[r2SCAN] LiURuO6 (space group P-31c, no. 163): distance to the next valence band of its spin = 0.03 eV
[r2SCAN+rVV10] Ba2BeUS5 (space group Cmc21): distance to the next valence band of its spin = 0.00 eV
[r2SCAN+rVV10] LaGdO2I2 (space group P4mm, no. 99): distance to the next valence band of its spin = 0.00 eV
[r2SCAN+rVV10] Y6RuCl10 (space group P-1): distance to the next valence band of its spin = 0.15 eV
[r2SCAN] Sr2RhO5 (space group Pnma, no. 62): distance to the next valence band of its spin = 0.00 eV
[r2SCAN] Na2PbPuS4 (space group P2/m, no. 10): distance to the next valence band of its spin = 0.39 eV
[r2SCAN+U] Ca2NbVO6 (space group P21/c, no. 14): distance to the next valence band of its spin = 0.01 eV
[r2SCAN+U] Na2Co2F7 (space group C2/m, no. 12): distance to the next valence band of its spin = 0.00 eV, distance to the valence top of the other spin = 0.26 eV
[r2SCAN+U] Cu2NiO4 (space group C2/c, no. 15): distance to the next valence band of its spin = 0.07 eV
[r2SCAN+U] monazite CePO4: distance to the next valence band of its spin = 0.00 eV, distance to the valence top of the other spin = 2.43 eV
[r2SCAN+U] CaMoF5 (space group P21/c, no. 14): distance to the next valence band of its spin = 0.00 eV, distance to the valence top of the other spin = 2.99 eV
[r2SCAN+U+rVV10] Tl3MoBr2Cl6 (space group P-1): distance to the next valence band of its spin = 0.22 eV
[r2SCAN+U] Li3Mg2MoO6 (space group C2/m, no. 12): distance to the next valence band of its spin = 1.55 eV
[r2SCAN+U] KCrF3 (space group I4/mcm): distance to the next valence band of its spin = 0.08 eV
[r2SCAN] Li3Gd(BO3)2 (space group P21/c, no. 14): distance to the next valence band of its spin = 0.09 eV
[r2SCAN] AgTeO4 (space group P-1, no. 2): distance to the next valence band of its spin = 0.44 eV
[r2SCAN+rVV10] Cs3Gd2Cl9 (space group P-3m1): distance to the next valence band of its spin = 0.00 eV
[r2SCAN] YbYS3 (space group Cmcm, no. 63): distance to the next valence band of its spin = 0.00 eV
[r2SCAN] Na2CuPt2O6 (space group C2/m): distance to the next valence band of its spin = 0.46 eV
[r2SCAN+rVV10] Am(NO3)(SO4)·3H2O (space group P21/m, no. 11): distance to the next valence band of its spin = 0.00 eV, distance to the valence top of the other spin = 1.87 eV
[r2SCAN+rVV10] Cs3Ba2NpSe6 (space group C2/m, no. 12): distance to the next valence band of its spin = 0.14 eV
[r2SCAN] NaNpGeO5 (space group C2/c, no. 15): distance to the next valence band of its spin = 0.34 eV
[r2SCAN] CsCmW2O8 (space group C2/c, no. 15): distance to the next valence band of its spin = 0.00 eV
[r2SCAN+rVV10] C26H24Br2CoN4O8 (space group P-1, no. 2): distance to the next valence band of its spin = 0.04 eV, distance to the valence top of the other spin = 0.21 eV
[r2SCAN+U] Mg6NiMnO8 (space group P4/mmm, no. 123): distance to the next valence band of its spin = 0.10 eV
[r2SCAN] Mg2TcN3 (space group P-1, no. 2): distance to the next valence band of its spin = 0.17 eV
[r2SCAN+U+rVV10] Rb3Cd2MnCl9 (space group P-3m1): distance to the next valence band of its spin = 0.21 eV
[r2SCAN] K3Ca2OsO6 (space group C2/m): distance to the next valence band of its spin = 0.01 eV
[r2SCAN] UCuPO (space group P4/nmm, no. 129): distance to the next valence band of its spin = 0.17 eV
[r2SCAN] CsK2(O2)3 (space group P6/mmm, no. 191): distance to the next valence band of its spin = 0.09 eV
[r2SCAN] KEuP3O9 (space group P-6c2, no. 188): distance to the next valence band of its spin = 0.00 eV
[r2SCAN+rVV10] C20H28Cl2CoN8O12 (space group P-1): distance to the next valence band of its spin = 0.03 eV, distance to the valence top of the other spin = 0.01 eV